First-principles data

AM05 run on Ba5Nb4O15 (P-3m1), cadmium substitutional on niobium (Cd_Nb) (3-fold site), substitution level 1/4 finished: calculated widest gap near the Fermi level = 1.476 eV, calculated gap between filled and empty levels = 0.141 eV; vs expt.: undoped Ba5Nb4O15 (P-3m1): band gap = 3.8 eV